Simulation summary

## amorphous SiO2 layer between (001)-oriented TiN electrodes with an additional 1.7 oxygen atoms per square nanometre, Si atom (bonded to 2 O at 1.63 to 1.71 Å, 1 N at 1.76 Å and 1 Si at 2.56 Å; 1.4 Å from the defect's centre; 2.0 Å into the amorphous SiO2 from the electrode's outer plane) at an O vacancy (2.0 Å into the amorphous SiO2 from the electrode's outer plane) in a stack
LAK ΔSCF on r²SCAN geometries results
remark: atoms' shifts narrowly missed their lab check; one small model of the interface; the frozen core made Si's shifts 12% too large in test molecules
change in the same atom's Si 2p binding energy on introducing the defect: -0.80 eV

## HfSiO4 (I41/amd), K on Hf's site
r²SCAN with HSE06 band edges + a polaron self-interaction correction results
remark: such peaks were too low in GaN
vertical emission energy for radiative electron capture by the -2 state: 3.97 eV

## t-phase (P42/nmc) Hf0.5Zr0.5O2(100) capacitor with shorted top and bottom Ir(110) electrodes, 8 cation planes thick, ordered alloy, clamped to the polar phase's lattice, pseudocubic indices, fourfold axis in the plane along the polar phase's long axis, fcc Ir strained to fit the film, abrupt single-domain model
PBEsol on r²SCAN+rVV10 geometries results
remark: not checked against measurements
energy relative to the same capacitor with the film in the polar phase: 51 meV per formula unit
two-interface and field contribution to the energy versus the polar capacitor: -0.09 J m⁻²

## amorphous InGaZnO_x (In/Ga/Zn molar ratio 10/1/1), O atom (of a hydroxyl; neighbours In at 2.16 Å (which has 5 O), In at 2.29 Å (6 O), In at 2.46 Å (6 O); H at 0.972 Å; 0.97 Å from the defect) at interstitial H (charge +1; as a hydroxyl; nearest metals In at 2.7 Å, In at 2.7 Å, In at 2.7 Å, In at 3.2 Å and In at 3.2 Å), broadened by 1 eV, energy scale aligned to the experimental peak of ZnO
r²SCAN with half a core hole results
remark: not checked against measurements; a learned potential made the glass; the structure isn't a minimum in HSE06
oxygen K-edge photoabsorption cross section at peak 1 of 2: 1.43 Mb
O K-edge XAS peak cross-section (peak 2 of 2): 0.50 Mb

## diffusion of the pair of substitutional Ni and a vacancy on Si sites along the (114)[1-10] symmetric tilt grain boundary in C11b MoSi2
GGA-PBEsol results
remark: not checked against measurements; may be too low, as the bulk's cell is small
defect segregation energy with respect to bulk MoSi2 (negative = bound): -5.33 eV

## hexagonal GaN, arsenic–zinc defect pair (As_{N}–Zn_{Ga}), charge state -1
r²SCAN results
average partial charge from Bader analysis of 2 gallium atoms 3.7 Å away from the defect center: 1.61 e
average partial charge from Bader analysis of 2 gallium atoms 3.9 Å away from the defect center: 1.61 e

## luzonite Ga3AlAs4 (P-43m), Sn on Al's site, an ordered alloy
HSE06 + a hydrogenic model with r²SCAN's band mass results
remark: this method missed its lab check
(1+/0) charge transition level above the VBM: 1.67 eV
donor ionization energy (1+/0): 0.00 eV

## VSi2 (No. 180), Br_{i} diffusion, Br displacing Si from its lattice site at rest, top saddle point for migration within (001), 3 V + 2 Si neighbours, Si host atoms off their ideal sites
r²SCAN results
nearest Br–V separation: 2.16 Å
nearest Br–Si separation: 2.24 Å
off-center displacement of Br from the vacancy at the nearest ideal Si site: 1.41 Å
Br jump distance: 2.12 Å

## gas-phase formation of W(OH)3F3 and HF from W(OH)2F4 and H2O by protonolysis
transition-state theory with Eckart tunneling on PBE0-D3(BJ)//ωB97X-D3(BJ) results
remark: the same calculation in ωB97M-V missed its lab check on rates
log₁₀[k∞(100 °C)/(cm³ molec⁻¹ s⁻¹)]: -22.9
log₁₀[k∞(200 °C)/(cm³ molec⁻¹ s⁻¹)]: -21.3
log₁₀[k∞(300 °C)/(cm³ molec⁻¹ s⁻¹)]: -20.2
log₁₀[k∞(400 °C)/(cm³ molec⁻¹ s⁻¹)]: -19.4

## vacant O site near the interface of SiO2 on both polar faces of Al0.25Ga0.75N, amorphous SiO2 on Al0.25Ga0.75N(0001) (metal polarity), interface 1, 1.0 Å into the SiO2, site with 1 bonds to Al and 1 to Si
HSE06 results
remark: one site in one model; one charge is only metastable; this method missed its lab check
defect transition level (0/-2) above EV of Al0.25Ga0.75N: 3.97 eV
trap level (0/-2) below EC of Al0.25Ga0.75N: -0.25 eV
thermodynamic charge-state transition energy (0/-2) measured from the valence band top of amorphous SiO2: 4.97 eV
trap level (0/-2) below EC of a-SiO2: 2.51 eV

## reaction SiH(CH3)3* → SiH(CH3)2* + CH3* on Ir(111) precovered with 2.5 Me-amd per nm², 1.61 nm² cell, Me-amd: N,N'-dimethylacetamidinate
r²SCAN+rVV10//rev-vdW-DF2 results
remark: the same calculation in rev-vdW-DF2 missed its lab check on clean surfaces' barriers
activation energy (Ea) relative to the adsorbed reactant state: 1.89 eV
transition-state energy referenced to the vapour-phase reactant: 1.24 eV

## 4H-SiC, arsenic–sulfur defect pair (As_{Si}–S_{C}), 4H phase, +1 charge state, C_3v configuration
HSE06 at r²SCAN's lattice results
mean separation of the defect's sulfur atom from 3 neighbouring silicon atoms: 2.141 Å

## bare TiN(100) surface, surface Ti atom (bonded to H and 5 N; 0.1 Å above the adsorbate-free surface's top heavy atom) beside the adsorbed product of the step MeOH → OMe* + H* (MeOH dissociates at a bond to H), coverage 0.86 × 10¹⁴ cm⁻²
r²SCAN+rVV10 results
remark: the program warned about the relaxation's electronic state; the product may have lower forms
d(Ti–H): 1.76 Å
d_min(Ti–N): 2.11 Å
maximum bond distance r_max(Ti–N): 2.23 Å

## HfO2 (Pca21), W on Hf's site, net spin 0 μB at charge -4 and 1 μB at charge -5
HISS results
remark: one charge is never the lowest (negative U); an unsure charge correction; such values missed their lab check
vertical optical transition energy for electron ionization at q = -5: 1.50 eV
vertical optical emission energy, defect to valence band, charge -5 before capture: 5.47 eV

## amorphous GaZnO_x (Ga/Zn = 1/2), 12 O atoms (those within 4 Å of the defect) at an O vacancy holding one H (charge +1; as H on metal; the missing O was bonded to 1 Ga and 3 Zn; nearest metals Zn at 1.7 Å, Zn at 2.3 Å, Zn at 2.5 Å, Zn at 2.6 Å and Ga at 3.3 Å)
r²SCAN results
remark: not checked against measurements; a learned potential made the glass; includes a lasting rearrangement of the glass; without the cell's charged background, about 0.2 eV higher per unit of positive charge
average initial-state O 1s core-level binding energy shift relative to the same atoms in the defect-free structure: 0.25 eV

## bare Ni(111), ordered monolayer of the amine C12H27N (R-NH2 → RNH2*, R = dodecyl), 3.85 molecules per nm², 1 per cell
rev-vdW-DF2 results
n(gauche) for the tail bonds: 0 per cell
mean count of surface attachment bonds: 1 per molecule
length of the bond between the molecule's nitrogen atom and the surface nickel atom: 2.05 Å

## amorphous GaZnO_x (Ga/Zn = 5/1), O atom (bonded to 2 Ga at 1.79 to 1.83 Å), pristine, quenched model 5
LAK on r²SCAN geometries results
remark: such values missed their lab check; a learned potential made the glass
nuclear quadrupole coupling constant C_Q of ¹⁷O: -4.68 MHz

## bare Mo(110), N atom (bonded to C and Mo, and to Mo of the surface; one of 2 alike) of intact adsorbed Mo(NtBu)2(NMe2)2, coverage 0.65 per nm²
PBEsol ΔSCF on r²SCAN+rVV10 geometries results
remark: not checked against measurements; at best metastable, as a reacted form is lower
core-level N 1s binding-energy shift (relative to N bonded to C and Mo in gaseous Mo(NtBu)2(NMe2)2, after adding the adsorbate-free surface's work function): -0.49 eV

## pristine Si0.5Ge0.5(100) with buckled dimers in a p(2×2) arrangement, N atom (in H6NSi2; bonded to 2 Si, and to Si of the surface) of reacted trisilylamine (split into SiH3 (on Ge) and H6NSi2 (on Si)), coverage 0.82 × 10¹⁴ cm⁻²
r²SCAN ΔSCF on r²SCAN+rVV10 geometries results
remark: not checked against measurements; one random arrangement of the alloy; other products may be lower
N 1s CLS relative to N coordinated to 3 Si in an isolated SiH3(NSi2H6) molecule: -1.51 eV
N 1s initial-state shift vs. N bound to 3 Si in SiH3(NSi2H6)(g): 0.48 eV
final-state contribution to the N 1s core-level shift relative to N bonded to 3 Si in gas-phase SiH3(NSi2H6): -1.99 eV

## B_Mo in a-MoN, averaged over the different sites
RPBE on r²SCAN geometries results
remark: not checked against measurements; a learned potential made the glass; the glass settled further at some sites
substitutional defect formation energy (bulk B and bulk Mo reservoirs): 0.75 eV

## a Ga vacancy with added H near the interface of Al2O3 on GaN(0001), 0.8 Å into the GaN from interface 1, the Ga face, (0001), of GaN against Al2O3
HSE06 results
remark: one site in one model; a broken-symmetry spin state; not checked against measurements
energy required to remove the H atom to a free neutral atom at fixed defect charge 0: 4.90 eV

## antipolar orthorhombic (Pbca) Hf0.5Zr0.5O2 with Zn on 3.12% of the cation sites and compensating vacancies on 1.56% of the O sites, clamped to the polar phase's (001) plane at 0% biaxial strain, in its own lowest orientation, one quasi-random Zr16Hf15ZnO63 cell
HSE06 on r²SCAN+rVV10 geometries results
remark: not checked against measurements
energy above the polar Pca2_1 film: -5.4 meV per formula unit

## bixbyite In2O3 (No. 206), silicon–titanium defect pair (Si_{In}–Ti_{In}), charge +2, on the In site with 6 O at 2.13 to 2.23 Å, atom: Si with 4 O at 1.68 to 1.69 Å, part of the defect
r²SCAN results
QTAIM atomic charge of Si in the ground state: 3.16 e

## Mo(CO)6/wurtzite ZnO(10-10) adsorption system, fluorinated surface with 11.9 fluorine atoms/nm², intact molecule, surface coverage 0.75 nm^-2
ωB97M-V//r²SCAN+rVV10 results
remark: not checked against measurements; the surface is metastable, as it has a lower form
adsorption energy, negative when adsorption is favourable: -0.73 eV

## β-Si3N4, aluminum–vacancy defect pair (Al_{Si}–V_{N}), N sublattice position coordinated by 3 Si atoms, mean separation 1.73 Å, total spin magnetization 1 μB (charge state +1), 0 μB (charge state 0)
r²SCAN + one-dimensional multiphonon theory with HSE06 coupling results
remark: one charge is never the lowest (negative U); one charge would lose its carrier to a band; from an extrapolated curve; such values missed their lab check badly, and real capture can be far faster
σp (direct multiphonon, 300 K, q = 0): 5.3e-22 cm²

## diamond cubic Si (Fd-3m), Ge on Si's site next to interstitial Cu, charge 0, spin 1/2, about C2v symmetry, nucleus: Si with 4 Si at 2.35 to 2.36 Å, 4.8 Å from the atom with the most spin, mean of 2 alike
PBEsol on HSE06 geometries results
remark: probably depends on the cell's size
N↑ − N↓ in the atom's Voronoi cell: 0.021 electrons

## Zn4SeS3 (P-43m), interstitial As, an ordered alloy
HSE06 results
remark: a lower state may be missing; the guest may have taken a host atom's site; the host's gap may be too narrow; this method missed its lab check
(3+/1+) charge transition level above the VBM: 0.62 eV
(3+/1+) charge transition level below the CBM: 2.41 eV

## amorphous SiOCN with 11% H (modelled as Si40O40N18C10H14), reaction Si-N + HBr → Si-Br + H-N of one molecule with one Si-N bond, mean over 3 typical bonds
r²SCAN+rVV10 results
remark: barely checked against measurements; the glass is a bond-switching model; probably about 0.2 eV too low, to judge by coupled cluster on molecules; many such bonds gave no path; at some sites the attacked bond doesn't fully break
reaction barrier measured from the free molecule and the empty glass: 1.67 eV
ETS − E(lowest state of the molecule beside the bond): 2.18 eV

## the reaction BCl* → B* + Cl* on Rh(100)
optB88-vdW//rev-vdW-DF2 results
remark: the same calculation in rev-vdW-DF2 missed its lab check; the saddle has no imaginary mode on a rigid slab
activation energy (Ea) relative to the adsorbed reactant state: 0.31 eV

## fourth transition state in the aqueous cleavage of the Si-O bond of SiF3-OAl(OH)2(H2O) (a cluster model of a silicate of Al) by H3PO4, 3 further explicit waters, etchant at 1 mol/L, associative path; at this point: H transfer
B3LYP-D4/C-PCM results
Si-O bond distance (bond to the leaving group): 1.894 Å
imag. freq. (abs. value): 633 1/cm

## H interstitial adjacent to the In-terminated InP(001)/HfO2 interface, 0.5 Å into the amorphous HfO2 from interface 2, the lower cation-terminated (001) face of InP against HfO2, bonded to 1 H at charge +1, bonded to 1 Hf + 1 In at charge -1
HSE06 results
remark: one site in one model; one charge is only metastable; the defect moves or rebonds away from this site; this method missed its lab check
defect transition level (+1/-1) above EV of InP: 1.77 eV
trap level (+1/-1) below EC of InP: -0.45 eV
thermodynamic charge-state transition energy (+1/-1) measured from the valence band top of amorphous HfO2: 3.32 eV
trap level (+1/-1) below EC of a-HfO2: 2.23 eV

## Si-Si oxidation in the Si(SiH3)(OH)2-SiH3 silicon cluster model by H2O2(aq), +1 explicit H2O, [etchant] = 1 M, multi-step oxidation mechanism
ωB97M-V/SMD//B3LYP-D4 results
remark: this method missed its lab check
gas-phase electronic term ΔE‡_gas of the Gibbs energy of activation at 25 °C: 47.9 kJ mol⁻¹
continuum solvation term of the activation Gibbs energy ΔG‡ at 25 °C: -1.2 kJ mol⁻¹
zero-point vibrational energy (ZPVE) contribution to the Gibbs energy of activation at 25 °C: 4.0 kJ mol⁻¹
thermal enthalpy term in the activation free energy at 25 °C: -5.3 kJ mol⁻¹
−TΔS contribution to ΔG‡ at 25 °C: 60.1 kJ mol⁻¹